Computed values

Ge-Si bond breaking by NH2O⁻(aq) in SiGe modeled as a GeH2(SiH3)-SiH3 cluster, 3 additional explicit water molecules, 1 M etchant, direct pathway without adduct formation / ωB97M-V/SMD//B3LYP-D4 (remark: this method missed its lab check; ωB97M-V's barriers for Ge and SiGe are far above those from measured etch rates) / Gibbs energy barrier at 25 °C (largest rise from the reactants or any minimum reached first) 126.1 kJ/mol / log10 of the Eyring rate per bond in s⁻¹ (25 °C, 1 mol/L of etchant) -9.3 / log10 of the second-order Eyring rate constant per bond in L mol⁻¹ s⁻¹ (25 °C, dilute limit) -9.3
the gas-phase dissociative ionization e⁻ + Se(OH)(OEt) → Se(OEt) + OH⁺ + 2 e⁻ / B2GP-PLYP-D3(BJ)//ωB97X-D3(BJ) (remark: not checked against measurements) / thermochemical threshold energy at 0 K 15.73 eV
aqueous conversion of [Ti(C2H3O3)(OH)3(H2O)] (octahedral, singlet, ligand bound by 1 alcohol OH and 1 carboxyl O, protonated at coordinated alcohol O) to [Ti(C2H2O3)(OH)2(H2O)2] (octahedral, singlet, ligand bound by 1 alcohol O and 1 carboxyl O), balanced by liquid water; ligand, in any protonation state: glycolate / ωB97M-V/SMD//B3LYP-D4 with 12 explicit outer waters and a learned potential's vibrations (remark: not checked against measurements; unsure by about 10 kJ/mol) / standard Gibbs energy change at 25 °C 0.0 kJ/mol
antipolar orthorhombic (Pbca) ZrO2 with La on 6.25% of the cation sites and compensating vacancies on 1.56% of the O sites, with the dopants filling adjacent cation planes in turn, normal to the polar phase's b axis, fully relaxed Zr30La2O63 supercell / r2SCAN+rVV10 (remark: not checked against measurements) / energy relative to the polar Pca21 phase -11.6 meV per formula unit